DFT-HSE06 predicts that AsAuCa [P-6m2, #187] (remark: doubtful: it includes the strain energy of another functional's geometry) has a formation energy of -0.90 eV/atom.

MS1 predicts that NbRb3SSeTe2 [Cm, #8] has a formation energy of -1.07 eV/atom.

HSE06+D3(BJ) gives GeInS3 [C2/m, #12] (remark: doubtful: it includes the strain energy of another functional's geometry) a formation energy of -0.56 eV/atom.

TPSS predicts that GeS2 [Fdd2, #43] (remark: doubtful: it includes the strain energy of another functional's geometry) has a formation energy of -0.34 eV/atom. Experiment gives GeS2 (phase not stated) a formation enthalpy of -125.4 kJ/mol (298 K).

r2SCAN+D3(BJ)-ATM predicts that AgBr4H2Rb [I222, #23] has a formation energy of -0.88 eV/atom.

DFT-r2SCAN gives O4SnV [I41md, #109] a formation energy of -2.20 eV/atom.

MACE-MPA-0 (machine-learned potential) predicts that BaSb2O6 [P-31m] has a formation energy of -2.09 eV/atom.

DFT-HSE06 gives AgAu8Pd2 [C2/m, #12] (remark: doubtful: it includes the strain energy of another functional's geometry) a formation energy of -0.09 eV/atom.

DFT (LDA) gives Mg4Au3In [R-3m] (remark: doubtful: it includes the strain energy of another functional's geometry) a formation energy of -0.49 eV/atom.

DFT-HSE06 gives AsBa2 [I4/mmm, #139] (remark: doubtful: it includes the strain energy of another functional's geometry) a formation energy of -0.95 eV/atom.

r2SCAN+rVV10 gives Ni2SiZr [P63/mmc, #194] a formation energy of -0.77 eV/atom.

rVV10 predicts that a freestanding sheet of ordered Hf0.75Ti0.25S0.5Se1.5 [C2/m, #12] (1-layer) has a formation energy of -1.23 eV/atom.

r2SCAN+SOC predicts that AuSbS2 [P-1] (remark: doubtful: it includes the strain energy of another functional's geometry) has a formation energy of -0.17 eV/atom.

r2SCAN+rVV10 gives Fe4Rh5Zn [P4/mmm] a formation energy of -0.30 eV/atom.

DFT (LDA) predicts that BaBi2Sr2 [P-3m1, #164] has a formation energy of -0.97 eV/atom.

PET-MAD-S 1.6 (machine-learned potential) gives ordered NaCdAs0.25P0.75 [P-43m, #215] a formation energy of -0.45 eV/atom.

WC predicts that CrF6Tl2 [P-3m1, #164] (remark: doubtful: it includes the strain energy of another functional's geometry) has a formation energy of -2.33 eV/atom.

DFT (LDA) gives Al4LaNb2 [I4/mmm, #139] (remark: doubtful: it includes the strain energy of another functional's geometry) a formation energy of -0.34 eV/atom.

rev-vdW-DF2 gives HfSe8TaTi2 [C2/m, #12] a formation energy of -1.11 eV/atom.

rev-vdW-DF2 gives Au5CaGe2 [Immm, #71] (remark: doubtful: it includes the strain energy of another functional's geometry) a formation energy of -0.24 eV/atom.

DFT-r2SCAN gives Ge2SiZr3 [C2/c, #15] a formation energy of -0.90 eV/atom.

MS-B86bl gives Se6VZr2 [R-3, #148] (remark: doubtful: it includes the strain energy of another functional's geometry) a formation energy of -1.05 eV/atom.

N12 gives ordered In0.625Ga0.375Te0.25Se0.75 [Cm, #8] (remark: doubtful: it includes the strain energy of another functional's geometry) a formation energy of -0.42 eV/atom.

DFT (LDA) gives Ba2GePbS8Sr2 [Pm, #6] (remark: doubtful: it includes the strain energy of another functional's geometry) a formation energy of -1.43 eV/atom.